DFT results

Compound  System  Theory  Remark  (0/-1) charge transition level above the VBM of Si0.25Ge0.75 [eV]
interstitial H near the interface of SiO2 on relaxed Si0.25Ge0.75(001)  site 8.6 Å into the Si0.25Ge0.75 layer from interface 1, +1 charge state bonded to 1 Ge + 1 Si, -1 charge state bonded to 1 Si  r²SCAN  one site in one model; one charge is only metastable; the same calculation in HSE06 missed its lab check  -0.02